HSE06 hybrid DFT run on Cs3LaCl6 (space group R-3c, No. 167) finished: calculated E_g = 6.54 eV
r2SCAN meta-GGA run on SrZnTl (space group P63/mmc, No. 194) finished: G = 26 GPa, elastic modulus = 64 GPa
r²SCAN+rVV10 run on silver antimony disulfide (space group R3, No. 146) finished: ΔH_f = -0.17 eV per atom [experiment: AgSbS2 (phase not stated): formation enthalpy -103 kJ/mol (298 K, EMF)]
r2SCAN meta-GGA run on U5Ni3C (space group Ama2, No. 40) finished: ρ_calc = 13.97 g/cm^3, energy of cohesion = 5.43 eV per atom, density of states at the Fermi level = 1.39 per eV per atom
r²SCAN+U run on Ca3MnO4 (space group C2/m, No. 12) finished: ΔH_f = -2.94 eV per atom
r2SCAN meta-GGA run on W3MoB2 (space group Cmmm), no spin finished: incompressibility = 336 GPa
HSE06 hybrid DFT run on Ba2VSi2O7Br (space group P4bm) finished: calculated smallest direct band-gap energy E_g,dir = 3.56 eV, ρ_calc = 4.73 g/cm^3
HSE06 hybrid DFT run on Ra2BaTeO6 (space group Fm-3m, No. 225) finished: total magnetic moment per atom = 0.00 μB per atom